1. a-HfO2 with a surface OH coverage of 6.7 per nm², inhibitor layer of pyridine (bound by pyridine → pyridine*), 1.19 nm² cell: ωB97M-V//r2SCAN+rVV10 (remark: r2SCAN+rVV10 missed its lab check on layers' densities and losses; one more molecule would fit; one patch of a glass that a learned potential made; this layer may not form) differential adsorption reaction energy per molecule, 0.8 → 1.7 molecules/nm² (negative = exothermic) -0.92 eV, differential adsorption reaction energy per molecule, 1.7 → 2.5 molecules/nm² (negative = exothermic) -0.68 eV
2. CH3C(C)CHC adsorbed on the Ru(0001) surface: optB88-vdW//rev-vdW-DF2 (remark: the same calculation in rev-vdW-DF2 missed its lab check) reaction energy of formation from gaseous CH4 and gaseous H2 3.92 eV
3. β-Si3N4 [P63/m], vacancy of N, on the N site with 3 Si neighbours at a mean 1.74 Å, net spin 1 μB at charge 0 and 0 μB at charge -1, in a metastable form at charge 0: HISS (remark: such values missed their lab check) structural relaxation energy of the q = 0 state from the atomic positions of the q = -1 state 1.09 eV, S (q = 0, from the q = -1 geometry) 20, effective phonon frequency ħΩ for charge state 0 in the 0/-1 configuration coordinate diagram 49 meV, structural relaxation energy of the q = -1 state from the atomic positions of the q = 0 state 1.10 eV, S (q = -1, from the q = 0 geometry) 18, effective phonon frequency ħΩ for charge state -1 in the 0/-1 configuration coordinate diagram 55 meV
4. non-crystalline InGaZnO4, In atom (bonded to 4 O; to 5 O without the defect; 2.97 Å from the defect) at interstitial H (charge +1; as a hydroxyl; nearest metals Zn at 2.2 Å, Zn at 2.4 Å, Zn at 2.7 Å, In at 2.7 Å and In at 2.9 Å): r2SCAN (remark: not checked against measurements; a learned potential made the glass; without the cell's charged background, about 0.2 eV higher per unit of positive charge; with the core hole its sign may differ) In 1s XPS binding energy shift (initial-state approximation) referenced to the mean of all In sites in the defect-free film -0.27 eV, defect-induced initial-state shift in the In 1s binding energy of the same atom 0.06 eV